DFT results

Task: estimate the DFT-r2SCAN result for an O atom (bonded to 1 In, 1 Ga and 1 Zn; 3.58 Å from the defect) at an O vacancy holding one H (charge +1; as H on metal; the missing O was bonded to 1 In, 1 Ga and 1 Zn; nearest metals Zn at 2.0 Å, Ga at 2.0 Å, In at 2.5 Å, Ga at 2.7 Å and Ga at 3.1 Å) in amorphous form of InGaZnO₄ (remark: not checked against measurements; a learned potential made the glass; without the cell's charged background, about 0.2 eV higher per unit of positive charge; with the core hole its sign may differ).
Answer: initial-state O 1s binding-energy shift (relative to its element's mean in the defect-free film) 0.43 eV and initial-state O 1s binding-energy shift (relative to the same atom without the defect) 0.14 eV

Q: What does DFT-r2SCAN give for an O atom (bonded to 1 Ga and 3 Zn; 3.87 Å from the defect) at interstitial H (charge +1; as a hydroxyl; nearest metals Ga at 2.4 Å, Zn at 2.5 Å, Zn at 2.6 Å, Zn at 2.8 Å and Ga at 2.9 Å) in a-InGaZnO (In:Ga:Zn = 1:1:2) (remark: not checked against measurements; a learned potential made the glass; without the cell's charged background, about 0.2 eV higher per unit of positive charge; with the core hole its sign may differ)?
A: The initial-state O 1s binding-energy shift (relative to its element's mean in the defect-free film) is -0.04 eV and the initial-state O 1s binding-energy shift (relative to the same atom without the defect) is 0.13 eV.

Q: What does DFT-r2SCAN give for an O atom (bonded to 1 In and 3 Zn; 3.06 Å from the defect) at an O vacancy (charge 0; the missing O was bonded to 4 Zn; nearest metals Zn at 1.5 Å, Zn at 1.8 Å, Zn at 1.9 Å, Zn at 2.8 Å and Zn at 3.3 Å) in amorphous In-Ga-Zn oxide (In:Ga:Zn = 1:1:4) (remark: not checked against measurements; a learned potential made the glass; with the core hole its sign may differ)?
A: The initial-state O 1s binding-energy shift (relative to its element's mean in the defect-free film) is 0.53 eV and the initial-state O 1s binding-energy shift (relative to the same atom without the defect) is -0.02 eV.

Q: What does DFT-r2SCAN give for an O atom (bonded to 3 In and 1 Zn; 2.61 Å from the defect) at interstitial H (charge -1; as H on metal; nearest metals In at 1.7 Å, In at 2.2 Å, Zn at 2.3 Å, Zn at 3.4 Å and In at 3.5 Å) in amorphous In-Ga-Zn oxide (In:Ga:Zn = 10:1:1) (remark: not checked against measurements; a learned potential made the glass; usually not the lowest form at this charge; includes a lasting rearrangement of the glass; without the cell's charged background, about 0.2 eV higher per unit of positive charge; with the core hole its sign may differ)?
A: The initial-state O 1s binding-energy shift (relative to its element's mean in the defect-free film) is 0.07 eV and the initial-state O 1s binding-energy shift (relative to the same atom without the defect) is -0.28 eV.

Task: estimate the DFT-r2SCAN result for an O atom (bonded to 3 Ga; 2.74 Å from the defect) at interstitial H (charge +1; as a hydroxyl; nearest metals Ga at 2.3 Å, Ga at 2.6 Å, Ga at 2.6 Å, Ga at 2.7 Å and Ga at 2.9 Å) in amorphous indium gallium oxide with an atomic In:Ga ratio of 1:5 (remark: not checked against measurements; a learned potential made the glass; without the cell's charged background, about 0.2 eV higher per unit of positive charge; with the core hole its sign may differ).
Answer: initial-state O 1s binding-energy shift (relative to its element's mean in the defect-free film) 0.02 eV and initial-state O 1s binding-energy shift (relative to the same atom without the defect) 0.00 eV

Q: What does DFT-r2SCAN give for an O atom (bonded to 1 In, 2 Ga and 1 Zn; 2.77 Å from the defect) at interstitial H (charge +1; as a hydroxyl; nearest metals In at 2.7 Å, Ga at 2.7 Å, In at 2.8 Å, In at 2.8 Å and Ga at 3.2 Å) in a-InGaZnO (In:Ga:Zn = 4:2:3) (remark: not checked against measurements; a learned potential made the glass; without the cell's charged background, about 0.2 eV higher per unit of positive charge; with the core hole its sign may differ)?
A: The initial-state O 1s binding-energy shift (relative to its element's mean in the defect-free film) is 0.42 eV and the initial-state O 1s binding-energy shift (relative to the same atom without the defect) is 0.14 eV.

Task: estimate the DFT-r2SCAN result for an O atom (bonded to 1 In and 3 Zn; 2.80 Å from the defect) at interstitial H (charge +1; as a hydroxyl; nearest metals Ga at 2.4 Å, Ga at 2.4 Å, Zn at 2.4 Å, Ga at 2.7 Å and Zn at 2.9 Å) in amorphous In-Ga-Zn oxide (In:Ga:Zn = 1:2:1) (remark: not checked against measurements; a learned potential made the glass; without the cell's charged background, about 0.2 eV higher per unit of positive charge; with the core hole its sign may differ).
Answer: initial-state O 1s binding-energy shift (relative to its element's mean in the defect-free film) -0.01 eV and initial-state O 1s binding-energy shift (relative to the same atom without the defect) 0.10 eV

Q: What does DFT-r2SCAN give for an O atom (bonded to 2 Ga and 2 Zn; 3.25 Å from the defect) at interstitial H (charge +1; as a hydroxyl; nearest metals Ga at 2.4 Å, Zn at 2.6 Å, In at 2.7 Å, Ga at 2.8 Å and In at 2.9 Å) in amorphous In-Ga-Zn oxide (In:Ga:Zn = 2:2:1) (remark: not checked against measurements; a learned potential made the glass; without the cell's charged background, about 0.2 eV higher per unit of positive charge; with the core hole its sign may differ)?
A: The initial-state O 1s binding-energy shift (relative to its element's mean in the defect-free film) is 1.14 eV and the initial-state O 1s binding-energy shift (relative to the same atom without the defect) is -0.02 eV.

Q: What does DFT-r2SCAN give for an O atom (bonded to 3 In; 3.08 Å from the defect) at an O vacancy holding one H (charge +1; as H on metal; the missing O was bonded to 3 In and 1 Zn; nearest metals In at 2.0 Å, In at 2.2 Å, Zn at 2.2 Å, In at 2.7 Å and In at 3.5 Å) in a-InGaZnO (In:Ga:Zn = 5:1:3) (remark: not checked against measurements; a learned potential made the glass; without the cell's charged background, about 0.2 eV higher per unit of positive charge; with the core hole its sign may differ)?
A: The initial-state O 1s binding-energy shift (relative to its element's mean in the defect-free film) is -0.27 eV and the initial-state O 1s binding-energy shift (relative to the same atom without the defect) is -0.01 eV.

Task: estimate the DFT-r2SCAN result for an O atom (bonded to 3 Ga; 3.69 Å from the defect) (the higher in shift of 2 such) at interstitial H (charge -1; as H on metal; nearest metals Ga at 1.5 Å, Ga at 2.9 Å, Ga at 2.9 Å, Ga at 3.0 Å and Ga at 3.3 Å) in amorphous form of Ga₂O₃ (remark: not checked against measurements; a learned potential made the glass; usually not the lowest form at this charge; without the cell's charged background, about 0.2 eV higher per unit of positive charge; with the core hole its sign may differ).
Answer: initial-state O 1s binding-energy shift (relative to its element's mean in the defect-free film) 0.03 eV and initial-state O 1s binding-energy shift (relative to the same atom without the defect) 0.03 eV

Q: What does DFT-r2SCAN give for an O atom (bonded to 1 Ga and 2 Zn; 3.01 Å from the defect) at an O vacancy (charge +2; the missing O was bonded to 4 Zn; nearest metals Zn at 2.4 Å, Zn at 2.5 Å, Zn at 2.5 Å, Zn at 2.7 Å and Zn at 3.6 Å) in amorphous gallium zinc oxide with an atomic Ga:Zn ratio of 1:5 (remark: not checked against measurements; a learned potential made the glass; without the cell's charged background, about 0.2 eV higher per unit of positive charge; with the core hole its sign may differ)?
A: The initial-state O 1s binding-energy shift (relative to its element's mean in the defect-free film) is 0.11 eV and the initial-state O 1s binding-energy shift (relative to the same atom without the defect) is 0.22 eV.

Q: What does DFT-r2SCAN give for an O atom (neighbours Zn at 1.97 Å (which has 4 O), Zn at 1.98 Å (4 O), In at 2.09 Å (5 O), Zn at 2.37 Å (4 O); 2.52 Å from the defect) at an O vacancy holding one H (charge +1; as H on metal; the missing O was bonded to 1 In and 3 Zn; nearest metals Zn at 1.9 Å, Zn at 2.0 Å, In at 2.3 Å, Zn at 2.4 Å and Zn at 3.1 Å) in amorphous indium zinc oxide with an atomic In:Zn ratio of 1:3 (remark: not checked against measurements; a learned potential made the glass; without the cell's charged background, about 0.2 eV higher per unit of positive charge; with the core hole its sign may differ)?
A: The initial-state O 1s binding-energy shift (relative to its element's mean in the defect-free film) is 0.24 eV and the initial-state O 1s binding-energy shift (relative to the same atom without the defect) is 0.77 eV.